Computed values

film of Pb (111) on SrHfO3 (001) (orthorhombic perovskite type)
functional: r2SCAN+rVV10
remark: this method failed a lab check: a work of adhesion's change between two substrates
work of separation (WoS): 0.590 J/m^2
work of adhesion (capped at twice the metal surface energy): 0.592 J/m^2
Young–Dupré contact angle: 74.3 °

P63/mmc Zn(0001) on Fm-3m Au(111)
functional: r2SCAN+rVV10
work of interfacial separation: 1.87 J/m^2
minimum atom–atom distance between film and substrate: 2.66 Å
work function of Zn minus that of Au: -1.05 eV

TiS3 (001) on top of TmN (100)
functional: r2SCAN+rVV10
work of interfacial separation: 0.714 J/m^2
minimum atom–atom distance between film and substrate: 3.04 Å
potential step due to the interface dipole: 1.26 eV

TaBO4 (100) on top of TlBr (110)
functional: r2SCAN+rVV10
work of interfacial separation: 0.956 J/m^2
minimum atom–atom distance between film and substrate: 2.44 Å
potential step due to the interface dipole: 1.01 eV

V (110) on top of AlInAs2 (100) [zincblende (110)]
functional: r2SCAN+rVV10
remark: this method failed a lab check: work of separation
work of interfacial separation: 2.96 J/m^2

Pd3B (001) on top of Cr5B3 (101)
functional: r2SCAN+rVV10
work of interfacial separation: 4.12 J/m^2
minimum atom–atom distance between film and substrate: 1.69 Å
work function of Pd3B minus that of Cr5B3: 0.0875 eV

Im-3m K(100) on Fd-3m Ge(110)
functional: r2SCAN+rVV10
remark: this method failed a lab check: work of separation
work of interfacial separation: 1.26 J/m^2

fcc Co (110) on top of cubic SrZrO3 (100), lattice match 3
functional: r2SCAN+rVV10
remark: this method failed a lab check: work of separation
work of interfacial separation: 1.78 J/m^2

SiGe (110) on top of hexagonal CuAlO2 (10-10)
functional: r2SCAN+rVV10
work of interfacial separation: 1.03 J/m^2
minimum atom–atom distance between film and substrate: 1.76 Å
potential step due to the interface dipole: 0.651 eV

HfRu (110) on top of Cu3VS4 (110)
functional: r2SCAN+rVV10
remark: this method failed a lab check: work of separation
work of interfacial separation: 2.07 J/m^2

CaAg (111) on top of InGaZnO4 (11-20)
functional: r2SCAN+rVV10
remark: this method failed a lab check: work of separation
work of interfacial separation: 2.51 J/m^2

SrS (100) on top of InAs (100)
functional: r2SCAN+rVV10
work of interfacial separation: 0.712 J/m^2
minimum atom–atom distance between film and substrate: 2.70 Å
potential step due to the interface dipole: -1.43 eV

Li (110) on top of MoP2 (111), lattice match 4
functional: r2SCAN+rVV10
work of interfacial separation: 2.09 J/m^2
minimum atom–atom distance between film and substrate: 2.37 Å
work function of Li minus that of MoP2: -1.59 eV

P-3m1 Rb2PtC2(10-10) on P63mc BeO(10-10)
functional: r2SCAN+rVV10
work of interfacial separation: 0.245 J/m^2
minimum atom–atom distance between film and substrate: 2.87 Å
potential step due to the interface dipole: -0.533 eV

film of W (110) on ScPO4 (100) (zircon type)
functional: r2SCAN+rVV10
remark: this method failed a lab check: a work of adhesion's change between two substrates
work of separation (WoS): 1.07 J/m^2
work of adhesion (capped at twice the metal surface energy): 1.07 J/m^2
Young–Dupré contact angle: 137 °

SnS2 (0001) on top of Sr3V2O8 (0001)
functional: r2SCAN+rVV10
work of interfacial separation: 0.292 J/m^2
minimum atom–atom distance between film and substrate: 3.15 Å
potential step due to the interface dipole: 0.722 eV

P-31c Ti6O(10-11) on Fm-3m Cu(100), fit 2
functional: r2SCAN+rVV10
work of interfacial separation: 3.61 J/m^2
minimum atom–atom distance between film and substrate: 2.36 Å
work function of Ti6O minus that of Cu: -1.10 eV

NaN3 (11-20) on top of CuGaS2 (101)
functional: r2SCAN+rVV10
work of interfacial separation: 0.874 J/m^2
minimum atom–atom distance between film and substrate: 2.02 Å
potential step due to the interface dipole: -1.88 eV

CaO (100) on top of AuI (001)
functional: r2SCAN+rVV10
work of interfacial separation: 0.311 J/m^2
minimum atom–atom distance between film and substrate: 3.05 Å
potential step due to the interface dipole: -0.350 eV

YGe (010) on top of α-W (111)
functional: r2SCAN+rVV10
work of interfacial separation: 3.40 J/m^2
minimum atom–atom distance between film and substrate: 2.58 Å
work function of YGe minus that of W: -1.64 eV

Fm-3m Na2O(110) on I4/mmm Bi2O2Se(103), fit 2
functional: r2SCAN+rVV10
work of interfacial separation: 0.970 J/m^2
minimum atom–atom distance between film and substrate: 2.17 Å
potential step due to the interface dipole: -1.72 eV

W5Si3 (101) on top of CuBS2 (101)
functional: r2SCAN+rVV10
remark: this method failed a lab check: work of separation
work of interfacial separation: 2.26 J/m^2

P63/mmc C(0001) on Fm-3m TiC(100)
functional: r2SCAN+rVV10
work of interfacial separation: 0.424 J/m^2
minimum atom–atom distance between film and substrate: 3.50 Å
work function of C minus that of TiC: -0.331 eV

Fm-3m Au(110) on R-3m KSmS2(10-14)
functional: r2SCAN+rVV10
remark: this method failed a lab check: work of separation
work of interfacial separation: 1.23 J/m^2